First-principles data

IrNiSi2 (space group Pmm2)
functional: HSE06
lowest optical phonon at the zone centre (negative if imaginary): 131.6 cm⁻¹

RuNiSi2 (space group P4mm)
functional: PET-OMat-S (machine-learned potential)
lowest optical phonon at the zone centre (negative if imaginary): 152.9 cm⁻¹

Al2Ga5SbAs6 (space group R3m), +1% uniaxial strain along [11-20]
functional: PBEsol
lowest optical phonon at the zone centre (negative if imaginary): 31.07 cm⁻¹

Zn2PdY3 (space group P-3m1)
functional: PBEsol
lowest optical phonon at the zone centre (negative if imaginary): 58.70 cm⁻¹
resistivity from phonons at 300 K (in the basal plane): 36.04 μΩ cm
resistivity from phonons at 300 K (along c): 42.69 μΩ cm
electron-phonon coupling constant λ: 0.400
electrons' mean free path at 300 K: 5.000 nm